ZrTi2C3 (space group P-3m1), v_C^0, C-rich
functional: r²SCAN
ΔE_f: 0.6 eV

Zr4PdCd (space group P4/mmm)
functional: GGA-PBEsol
bulk modulus B_0: 114 GPa

W3TeO12 (space group P1), v_Te^0, Te-rich
functional: r²SCAN+rVV10
ΔE_f: 8.8 eV

CaGeI4 (space group C2/m)
functional: r²SCAN+rVV10
shear modulus: 9 GPa
Young's modulus: 22 GPa

Li2Ti2Sb2O (space group I4/mmm)
functional: r²SCAN+rVV10
elongation of the Wulff shape: 1
particle flatness (Wulff model): 2.26
percentage area of the main crystallographic form in the equilibrium habit: 50 %
average surface energy of the equilibrium crystal shape: 0.736 J m-2
energy of formation of a 5 nm nanocrystal: -1.187 eV/atom
sphericity of the Wulff shape: 0.82

CdInAsS (space group R3m), (11-20) surface
functional: r²SCAN
remark: on (11−20), next to As and In
r2SCAN activation energy for dissociation of adsorbed H2: 1.09 eV
activation barrier E_a for dissociative adsorption of H2(g) calculated with the r2SCAN functional: 1.038 eV
E_FS(H2 dissociation, adjacent fragments, r²SCAN): 0.06 eV
r2SCAN TS energy for H2 dissociation relative to the gas-phase molecule and clean surface: 1.04 eV

Chevrel-phase Mo3Se4(10-11)
functional: PET-MAD
machine learning force field (MLFF) energy of nondissociative H2O adsorption at MLFF-relaxed geometries: -0.84 eV

Cd5Te4S (space group I-4)
functional: r²SCAN
electronic contribution to the dielectric constant from r2SCAN: 7.18

palmierite-type Ba3Nb2O8(10-11)
functional: r²SCAN
ionization potential: 4.7 eV

Sr5Au2O8 (space group I4/mmm), face: (0 0 1)
functional: r²SCAN
surface energy γ of the (001) face with its energetically favored termination: 1.02 J m-2
(001) work function for the energetically most favorable termination: 3.81 eV

Ba2MgMoO6 (space group Fm-3m)
functional: the study of doping limits (r²SCAN, against HSE06's band edges)
VBM-referenced Fermi energy at the hole-doping limit: 1.14 eV
n-type doping limit below the conduction band minimum: -0.73 eV
min(n-type doping limit below CBM, p-type doping limit above VBM): -0.73 eV

Zr3Tc2In (space group P-3m1)
functional: r²SCAN+rVV10
average surface energy of the equilibrium crystal shape: 2.21 J m-2
percentage area of the main crystallographic form in the equilibrium habit: 23 %
particle flatness (Wulff model): 1.017
elongation of the Wulff shape: 1
sphericity of the Wulff shape: 0.97
energy of formation of a 5 nm nanocrystal: -0.092 eV/atom

RhCuBe2(112) (space group P4/mmm)
functional: r²SCAN
surface energy σ: 2.3 J m-2

NiAs-type AlAs (space group P63/mmc)
functional: r²SCAN
bulk modulus B_0: 93 GPa
measured: bulk modulus = 73 GPa (NiAs type, high-pressure phase, extrapolated to zero pressure, EDXD)

Sc2GeTe (space group R-3m), (10-17) surface
functional: r²SCAN
work function Φ: 4.5 eV

Y2Ni12Si7 (space group P-6)
functional: r²SCAN
calculated density: 6.78 g/cm3
energy relative to competing phases: 12 meV atom⁻¹
E_coh: 5.27 eV/atom
electronic density of states at the Fermi level N(E_F): 0.41 per eV per atom

SrAuAs(11-24) (space group P6_3/mmc)
functional: r²SCAN
ionization potential: 3.6 eV

Y6Al3O2 (space group I4/mmm)
functional: r²SCAN+rVV10
calculated density: 4.19 g/cm3
energy relative to competing phases: 112 meV atom⁻¹
E_coh: 5.26 eV/atom
electronic density of states at the Fermi level N(E_F): 0.40 per eV per atom

Cu2CdGeTe3S (space group Cm), temperature: 300
functional: r²SCAN
r2SCAN Boltzmann-transport lattice thermal conductivity κ_l along the best-conducting direction at 300 K: 4.23 W/m-K
average lattice thermal conductivity κ_L at 300 K without isotope scattering (Boltzmann transport equation, r2SCAN): 3.88 W/m-K
τ_4ph⁻¹/τ_tot⁻¹ for heat-carrying modes (r2SCAN-BTE, T = 300 K): 13.2 %
thermal-conductivity-weighted median phonon mean free path at 300 K from r2SCAN BTE calculations: 112.7 nm
κ_L along a at 300 K (BTE, r2SCAN): 4.21 W/m-K
phonon thermal conductivity along b at 300 K from r²SCAN Boltzmann transport calculations: 3.91 W/m-K

HfGe2O6 (space group C2/c)
functional: r²SCAN
net spin moment: 0.0 μB/atom

BiP5(100) (space group P2_1/m)
functional: r²SCAN+rVV10
surface energy σ: 0.3 J m-2

KAuCd3 (space group Cmcm)
functional: r²SCAN
calculated density: 7.07 g/cm3
energy relative to competing phases: 36 meV atom⁻¹
E_coh: 1.69 eV/atom
electronic density of states at the Fermi level N(E_F): 0.34 per eV per atom

Sn3WO6 (space group C2/c), P_i
functional: the study of a defect (r²SCAN+rVV10, against HSE06's band edges)
defect formation energy (DFE) with E_F at the center of the band gap, under defect-favoring growth conditions: 2.45 eV
formation energy of the interstitial with the Fermi level at midgap, referenced to the pure element: 0.95 eV

scheelite-type BaMoO4 (space group I41/a)
functional: r²SCAN+rVV10
calculated density: 5.00 g/cm3
energy relative to competing phases: -92 meV atom⁻¹
E_coh: 6.06 eV/atom
measured: density = 4.975 g/cm³ (scheelite)